DFT results

## LiPdSr2As2 (space group P-6m2)
PET-MAD-S 1.6 (machine-learned potential) results
K0: 55 GPa

## YSi3 (space group I4/mmm)
MACE-MPA-0 (machine-learned potential) results
K0: 95 GPa